First-principles data

Q: What does r2SCAN give for CaSc5Se6 (C2/m)?
A: The average net Bader charge per Ca atom is 1.39 e, the average net Bader charge per Sc atom is 1.59 e and the average net Bader charge per Se atom is -1.56 e.

Task: estimate the r2SCAN+rVV10 result for C22H24O8 (No. 2).
Answer: average net Bader charge per C atom 0.33 e, average net Bader charge per H atom 0.10 e and average net Bader charge per O atom -1.20 e

Q: What does r2SCAN give for orthorhombic MnSb2S4?
A: The average net Bader charge per Mn atom is 1.28 e, the average net Bader charge per Sb atom is 1.25 e and the average net Bader charge per S atom is -0.95 e.

Q: What does r2SCAN give for BaMn2PN (No. 63)?
A: The average net Bader charge per Ba atom is 1.33 e, the average net Bader charge per Mn atom is 0.97 e, the average net Bader charge per P atom is -1.63 e and the average net Bader charge per N atom is -1.63 e.

Q: What does r2SCAN give for ZrCoC (P-62m)?
A: The average net Bader charge per Zr atom is 1.73 e, the average net Bader charge per Co atom is -0.08 e and the average net Bader charge per C atom is -1.65 e.

Task: estimate the r2SCAN+rVV10 result for CsYBeSe3 (No. 63).
Answer: average net Bader charge per Cs atom 0.81 e, average net Bader charge per Y atom 1.96 e, average net Bader charge per Be atom 1.62 e and average net Bader charge per Se atom -1.46 e

Task: estimate the r2SCAN+rVV10 result for RbAgAl2Br8 (No. 147).
Answer: average net Bader charge per Rb atom 0.89 e, average net Bader charge per Ag atom 0.56 e, average net Bader charge per Al atom 2.36 e and average net Bader charge per Br atom -0.77 e

Task: estimate the r2SCAN+rVV10 result for C14H14AgClN4O6 (No. 15).
Answer: average net Bader charge per Ag atom 0.65 e, average net Bader charge per C atom 0.42 e, average net Bader charge per O atom -1.12 e, average net Bader charge per N atom -1.31 e, average net Bader charge per H atom 0.15 e and average net Bader charge per Cl atom 3.30 e

Q: What does r2SCAN give for BaPd(SO4)2 (No. 12)?
A: The average net Bader charge per Ba atom is 1.74 e, the average net Bader charge per Pd atom is 1.06 e, the average net Bader charge per S atom is 4.05 e and the average net Bader charge per O atom is -1.36 e.

Q: What does r2SCAN give for Pd3CuZn (No. 63)?
A: The average net Bader charge per Pd atom is -0.26 e, the average net Bader charge per Cu atom is 0.24 e and the average net Bader charge per Zn atom is 0.53 e.

Q: What does r2SCAN+rVV10 give for Ta2TeSe3 (P-6m2)?
A: The average net Bader charge per Ta atom is 1.55 e, the average net Bader charge per Te atom is -0.58 e and the average net Bader charge per Se atom is -0.84 e.

Q: What does r2SCAN give for Ti4IrBi2 (No. 140)?
A: The average net Bader charge per Ti atom is 1.19 e, the average net Bader charge per Ir atom is -2.22 e and the average net Bader charge per Bi atom is -1.27 e.

Task: estimate the r2SCAN result for Sc3MgN (No. 12).
Answer: average net Bader charge per Sc atom 0.95 e, average net Bader charge per Mg atom -0.75 e and average net Bader charge per N atom -2.08 e

Q: What does r2SCAN give for Sc3GeN (P4/mbm)?
A: The average net Bader charge per Sc atom is 1.48 e, the average net Bader charge per Ge atom is -2.39 e and the average net Bader charge per N atom is -2.06 e.

Task: estimate the r2SCAN result for La2GeB2O8 (No. 60).
Answer: average net Bader charge per La atom 2.25 e, average net Bader charge per Ge atom 2.46 e, average net Bader charge per B atom 2.42 e and average net Bader charge per O atom -1.47 e

Task: estimate the r2SCAN result for Pa (Fm-3m).
Answer: average net Bader charge per Pa atom 0.00 e

Q: What does r2SCAN+rVV10 give for In2Te3 (No. 8)?
A: The average net Bader charge per In atom is 0.85 e and the average net Bader charge per Te atom is -0.57 e.

Task: estimate the r2SCAN+rVV10 result for C4H2N3S2 (No. 2).
Answer: average net Bader charge per C atom 0.49 e, average net Bader charge per H atom 0.11 e, average net Bader charge per N atom -1.29 e and average net Bader charge per S atom 0.83 e

Task: estimate the r2SCAN result for Y4PSeS2 (No. 10).
Answer: average net Bader charge per Y atom 1.76 e, average net Bader charge per P atom -2.11 e, average net Bader charge per Se atom -1.55 e and average net Bader charge per S atom -1.68 e

Task: estimate the r2SCAN+rVV10 result for InIrBr6 (No. 5).
Answer: average net Bader charge per In atom 1.47 e, average net Bader charge per Ir atom 0.70 e and average net Bader charge per Br atom -0.36 e

Q: What does r2SCAN give for TiCrGe (No. 62)?
A: The average net Bader charge per Ti atom is 1.27 e, the average net Bader charge per Cr atom is 0.31 e and the average net Bader charge per Ge atom is -1.59 e.

Q: What does r2SCAN+rVV10 give for RbUI2Br8 (No. 2)?
A: The average net Bader charge per Rb atom is 0.86 e, the average net Bader charge per U atom is 2.25 e, the average net Bader charge per I atom is 0.18 e and the average net Bader charge per Br atom is -0.43 e.

Task: estimate the r2SCAN result for Ce2Ir5B2 (No. 166).
Answer: average net Bader charge per Ce atom 1.53 e, average net Bader charge per Ir atom -0.65 e and average net Bader charge per B atom 0.10 e

Task: estimate the r2SCAN+rVV10 result for TiSbSe4 (No. 12).
Answer: average net Bader charge per Ti atom 1.73 e, average net Bader charge per Sb atom 1.16 e and average net Bader charge per Se atom -0.72 e

Q: What does r2SCAN+rVV10 give for RbGdCuTe3 (Cmcm)?
A: The average net Bader charge per Rb atom is 0.79 e, the average net Bader charge per Gd atom is 1.70 e, the average net Bader charge per Cu atom is 0.19 e and the average net Bader charge per Te atom is -0.89 e.

Task: estimate the r2SCAN result for BaLaGe (No. 129).
Answer: average net Bader charge per Ba atom 1.11 e, average net Bader charge per La atom 0.93 e and average net Bader charge per Ge atom -2.04 e

Task: estimate the r2SCAN+rVV10 result for LaBiOTe2 (P4/nmm).
Answer: average net Bader charge per La atom 2.03 e, average net Bader charge per Bi atom 0.78 e, average net Bader charge per O atom -1.36 e and average net Bader charge per Te atom -0.72 e

Q: What does r2SCAN give for ScMnRh2 (P4/mmm)?
A: The average net Bader charge per Sc atom is 1.56 e, the average net Bader charge per Mn atom is 0.77 e and the average net Bader charge per Rh atom is -1.16 e.

Task: estimate the r2SCAN+rVV10 result for CsLaCl4 (No. 62).
Answer: average net Bader charge per Cs atom 0.86 e, average net Bader charge per La atom 2.15 e and average net Bader charge per Cl atom -0.75 e

Task: estimate the r2SCAN result for Ca3Cu2O5 (Immm).
Answer: average net Bader charge per Ca atom 1.56 e, average net Bader charge per Cu atom 0.98 e and average net Bader charge per O atom -1.33 e

Q: What does r2SCAN+U give for LaCo3O6 (C2/m)?
A: The average net Bader charge per La atom is 2.24 e, the average net Bader charge per Co atom is 1.48 e and the average net Bader charge per O atom is -1.11 e.

Task: estimate the r2SCAN result for Mg2Ag9Zn (No. 123).
Answer: average net Bader charge per Mg atom 1.57 e, average net Bader charge per Ag atom -0.38 e and average net Bader charge per Zn atom 0.31 e